crystal  space group  case  functional  result
PdPtGeSi  Pm  (1+1) SL  PW91  density of states N(E) averaged over approximately E_F ± 0.4 eV 0.280 states/eV per atom
Cu₂Co₂N  P4/mmm  -  rSCAN  density of states N(E) averaged over approximately E_F ± 0.4 eV 0.552 states/eV per atom; electron spin polarization in an energy window around E_F -73.44 %; highest spin moment of any atom 1.888 Bohr magnetons
Zr₂Ti₂NbWN₆  P3m1  (2+2) SL  RPBE  density of states N(E) averaged over approximately E_F ± 0.4 eV 0.425 states/eV per atom
alpha-Ti  P63/mmc  -  DFT-PBE  density of states N(E) averaged over approximately E_F ± 0.4 eV 1.253 states/eV per atom
NbMoSSe₃  Pmm2  -  DFT (LDA)  density of states N(E) averaged over approximately E_F ± 0.4 eV 0.462 states/eV per atom
Zr2TaNbN4  Cm  1 + 1 superlattice  TPSS  density of states N(E) averaged over approximately E_F ± 0.4 eV 0.347 states/eV per atom
Mg2Cu4SnSi  P-6m2  1 + 1 superlattice  DFT-PBE  density of states N(E) averaged over approximately E_F ± 0.4 eV 0.239 states/eV per atom
Ti₂WMoSi₄  Pmm2  -  DFT-PBEsol  density of states N(E) averaged over approximately E_F ± 0.4 eV 0.458 states/eV per atom
Si₂CGe  Pmn2₁  -  DFT (LDA)  density of states N(E) averaged over approximately E_F ± 0.4 eV 0.048 states/eV per atom
CrN  P6₃/mmc  -  DFT (LDA)  density of states N(E) averaged over approximately E_F ± 0.4 eV 0.596 states/eV per atom
alpha-Cr  -  -  DFT (LDA)  density of states N(E) averaged over approximately E_F ± 0.4 eV 0.737 states/eV per atom
TiTaWVC₂  Pm  (1+1) SL  SCAN  density of states N(E) averaged over approximately E_F ± 0.4 eV 0.394 states/eV per atom